First-principles data

Calculations on a neutral Si-on-Pb antisite (next to 1 Si) in a sheet of Pb3SiC2 (24-atom cell) with DFT-PBEsol yield a distance between the outermost atomic planes of 8.928 Å, an average outward breathing displacement of the defect's nearest neighbours of -0.012 Å and a maximum host-atom displacement of 0.437 Å. With DFT-PBEsol, we obtain for Bi substituting for Ti in a sheet of TiMoTe4 (25% Bi) a distance between the outermost atomic planes of 4.513 Å, an average bond length at the dopant site (8 nearest neighbors) of 3.090 Å and a relative change in area per atom of 2.142 %. Calculations on a neutral vacancy on the sulfur sublattice (V_S) in a sheet of niobium disulfide (NbS₂) (calculated in a cell of 36 atoms) with DFT-PBEsol yield a distance between the outermost atomic planes of 3.176 Å, an average outward breathing displacement of the defect's nearest neighbours of 0.234 Å and a maximum host-atom displacement of 0.552 Å. With DFT-r2SCAN, we obtain for a neutral vacancy on the sulfur sublattice (V_S) (next to 2 Hf and 1 Sn) in a sheet of Hf₃SnSe₂S₆ (calculated in a cell of 36 atoms) a distance between the outermost atomic planes of 3.521 Å, an average outward breathing displacement of the defect's nearest neighbours of 0.196 Å and a maximum host-atom displacement of 0.500 Å. Calculations on a neutral Se vacancy in a sheet of Sb2SSeTe (35-atom cell) with DFT-PBEsol yield a distance between the outermost atomic planes of 6.979 Å, an average outward breathing displacement of the defect's nearest neighbours of -0.170 Å and a maximum host-atom displacement of 0.405 Å. With DFT-r2SCAN, we obtain for a neutral vacancy on the tellurium sublattice (V_Te) (next to 2 Bi and 1 In) in a sheet of Bi₂InSbTe₆ (calculated in a cell of 20 atoms) a distance between the outermost atomic planes of 7.596 Å, an average outward breathing displacement of the defect's nearest neighbours of 0.003 Å and a maximum host-atom displacement of 0.525 Å. With DFT-PBE, we obtain for a neutral vacancy on the bismuth sublattice (V_Bi) in a sheet of lanthanum bismuth iodide LaBiI₆ (calculated in a cell of 32 atoms) a distance between the outermost atomic planes of 3.853 Å, an average outward breathing displacement of the defect's nearest neighbours of -0.325 Å and a maximum host-atom displacement of 0.504 Å. Calculations on a substitutional cobalt impurity at the chromium site (Co_Cr) in a sheet of Cr₂F₃Cl₃ (25% Co substitution) with DFT-PBEsol yield a distance between the outermost atomic planes of 2.427 Å, an average bond length at the dopant site (3 nearest neighbors) of 2.035 Å and a relative change in area per atom of 0.502 %. With DFT-r2SCAN, we obtain for a neutral vacancy on the sulfur sublattice (V_S) (next to 2 Mo and 1 Nb) in a sheet of niobium molybdenum rhenium sulfide NbMoReS₆ (calculated in a cell of 27 atoms) a distance between the outermost atomic planes of 3.186 Å, an average outward breathing displacement of the defect's nearest neighbours of -0.016 Å and a maximum host-atom displacement of 0.074 Å. Calculations on a substitutional selenium impurity at the iodine site (Se_I) in a sheet of Sb₂S₂BrI (25% Se substitution) with DFT-PBEsol yield a distance between the outermost atomic planes of 6.873 Å, an average bond length at the dopant site (2 nearest neighbors) of 2.709 Å and a relative change in area per atom of -0.473 %. With DFT-PBE, we obtain for a neutral vacancy on the sulfur sublattice (V_S) (next to 5 Bi and 1 Sb) in a sheet of Bi₃SbS₃Te₃ (calculated in a cell of 20 atoms) a distance between the outermost atomic planes of 7.131 Å, an average outward breathing displacement of the defect's nearest neighbours of -0.104 Å and a maximum host-atom displacement of 0.183 Å. With DFT-PBE, we obtain for a neutral tungsten antisite on the molybdenum site (W_Mo) in a sheet of ordered W₀.₅Mo₀.₅S₂ (calculated in a cell of 36 atoms) a distance between the outermost atomic planes of 3.137 Å, an average outward breathing displacement of the defect's nearest neighbours of 0.000 Å and a maximum host-atom displacement of 0.005 Å. With DFT-PBE, we obtain for a neutral Bi-on-Se antisite (3-fold site) in a sheet of AgP2BiSe6 (30-atom cell) a distance between the outermost atomic planes of 3.953 Å and a maximum host-atom displacement of 0.378 Å. With DFT-PBE, we obtain for a neutral vacancy on the bromine sublattice (V_Br) in a sheet of copper(II) bromide (CuBr₂) (calculated in a cell of 36 atoms) a distance between the outermost atomic planes of 3.255 Å, an average outward breathing displacement of the defect's nearest neighbours of 0.394 Å and a maximum host-atom displacement of 0.873 Å. With DFT-PBEsol, we obtain for a neutral vacancy on the aluminum sublattice (V_Al) (4-fold site) in a sheet of H₂Al₂SO₃ (calculated in a cell of 32 atoms) a distance between the outermost atomic planes of 5.990 Å, an average outward breathing displacement of the defect's nearest neighbours of 0.134 Å and a maximum host-atom displacement of 0.522 Å. With DFT-r2SCAN, we obtain for a substitutional iodine impurity at the sulfur site (I_S) in a sheet of molybdenum disulfide (MoS₂) (4.17% I substitution) a distance between the outermost atomic planes of 3.676 Å, an average bond length at the dopant site (3 nearest neighbors) of 2.820 Å and a relative change in area per atom of 1.361 %. With DFT-PBEsol, we obtain for a neutral sulfur antisite on the tungsten site (S_W) in a sheet of tungsten disulfide (WS₂) (calculated in a cell of 36 atoms) a distance between the outermost atomic planes of 3.162 Å, an average outward breathing displacement of the defect's nearest neighbours of 0.046 Å and a maximum host-atom displacement of 0.094 Å. With DFT-PBEsol, we obtain for a neutral Al vacancy in a sheet of Al2BN3 (24-atom cell) a distance between the outermost atomic planes of 0.000 Å, an average outward breathing displacement of the defect's nearest neighbours of 0.213 Å and a maximum host-atom displacement of 0.214 Å. With DFT-PBE, we obtain for a neutral vacancy on the indium sublattice (V_In) (next to 1 In and 3 S) in a sheet of ordered InSe₀.₅S₀.₅ (calculated in a cell of 36 atoms) a distance between the outermost atomic planes of 5.320 Å, an average outward breathing displacement of the defect's nearest neighbours of 0.122 Å and a maximum host-atom displacement of 0.977 Å. With r2SCAN+rVV10, we obtain for a 2D slab of rhombohedral GeTiO₃ in R3̄, no. 148 (number of layers: 2) a distance between the outermost atomic planes of 10.56 Å. With DFT (LDA), we obtain for a neutral vacancy on the sulfur sublattice (V_S) in a sheet of zirconium disulfide (ZrS₂) (calculated in a cell of 36 atoms) a distance between the outermost atomic planes of 3.110 Å, an average outward breathing displacement of the defect's nearest neighbours of 0.385 Å and a maximum host-atom displacement of 0.386 Å. With DFT-PBEsol, we obtain for a substitutional lead impurity at the indium site (Pb_In) (next to 1 S and 3 Se) in a sheet of In₂SSe₂ (12.5% Pb substitution) a distance between the outermost atomic planes of 6.545 Å, an average bond length at the dopant site (4 nearest neighbors) of 2.793 Å and a relative change in area per atom of 0.610 %. Calculations on a neutral bismuth antisite on the antimony site (Bi_Sb) in a sheet of BiSbTe₃ (calculated in a cell of 20 atoms) with DFT-PBEsol yield a distance between the outermost atomic planes of 7.486 Å, an average outward breathing displacement of the defect's nearest neighbours of 0.059 Å and a maximum host-atom displacement of 0.086 Å. Calculations on a neutral vacancy on the tellurium sublattice (V_Te) (next to 3 Sb) in a sheet of Bi₂Sb₂Se₃Te₃ (calculated in a cell of 20 atoms) with DFT-PBE yield a distance between the outermost atomic planes of 7.639 Å, an average outward breathing displacement of the defect's nearest neighbours of -0.063 Å and a maximum host-atom displacement of 0.239 Å. Calculations on a neutral Se vacancy in a sheet of MnP2GeSe6 (30-atom cell) with DFT-PBEsol yield a distance between the outermost atomic planes of 3.554 Å and a maximum host-atom displacement of 0.411 Å. With DFT-r2SCAN, we obtain for a neutral vacancy on the tantalum sublattice (V_Ta) in a sheet of tantalum disulfide (TaS₂) (calculated in a cell of 36 atoms) a distance between the outermost atomic planes of 3.017 Å, an average outward breathing displacement of the defect's nearest neighbours of 0.032 Å and a maximum host-atom displacement of 0.137 Å. Calculations on a neutral Se-on-S antisite in a sheet of Ga2SeS (36-atom cell) with DFT-PBE yield a distance between the outermost atomic planes of 4.929 Å, an average outward breathing displacement of the defect's nearest neighbours of 0.028 Å and a maximum host-atom displacement of 0.038 Å. With rev-vdW-DF2, we obtain for a 2D slab of beta-H₂CdO₂ (number of layers: 3) a distance between the outermost atomic planes of 13.43 Å and a mean interlayer spacing ⟨d⟩ of 4.629 Å. Calculations on a (11-20) film of PdAu (about 8 Å thick, with Zn for the outermost Au) with DFT-PBEsol (remark: doubtful) yield a distance between the outermost atomic planes of 6.753 Å. Calculations on S substituting for P (site 2 of 5) in a sheet of Ge5SiAsP5 (10% S) with DFT-PBE yield a distance between the outermost atomic planes of 5.061 Å, an average bond length at the dopant site (3 nearest neighbors) of 2.346 Å and a relative change in area per atom of 1.048 %. With DFT-PBEsol, we obtain for I substituting for Te in a sheet of BiSbSe2Te (14.3% I) a distance between the outermost atomic planes of 7.222 Å, an average bond length at the dopant site (6 nearest neighbors) of 3.315 Å and a relative change in area per atom of 1.306 %. With DFT-PBEsol, we obtain for a neutral vacancy on the germanium sublattice (V_Ge) in a sheet of GeSb₂SeTe₃ (calculated in a cell of 28 atoms) a distance between the outermost atomic planes of 10.51 Å, an average outward breathing displacement of the defect's nearest neighbours of -0.321 Å and a maximum host-atom displacement of 0.329 Å.